Computed values

1. InSiS3 (space group P-31m): DFT-r2SCAN bulk modulus 26 GPa
2. In₁₁MgBa (space group C2/m): r²SCAN+rVV10 bulk modulus 42 GPa
3. V₃Rb₂O₈ (space group P4bm): DFT-r2SCAN bulk modulus 42 GPa
4. PdGeTe4 (space group P2/m): r²SCAN+rVV10 bulk modulus 65 GPa
5. Rb₂SnSe₂O₈ (space group R-3m): DFT-r2SCAN bulk modulus 43 GPa
6. AlCdSbS (space group Pca2₁): r²SCAN+rVV10 bulk modulus 56 GPa
7. ZnPd₄ (space group R-3m): DFT-r2SCAN bulk modulus 171 GPa
8. La3Rh4P4 (space group Immm): DFT-r2SCAN bulk modulus 137 GPa
9. RuCa₃NaO₆ (space group R-3c): DFT-r2SCAN bulk modulus 113 GPa
10. Bi₃Sr₇O₂ (space group I4/mmm): DFT-r2SCAN bulk modulus 37 GPa
11. AlFe₄Ge (space group C2/m): DFT-r2SCAN bulk modulus 152 GPa
12. Ti4VSiSb2 (space group I4/mcm): r²SCAN+rVV10 bulk modulus 132 GPa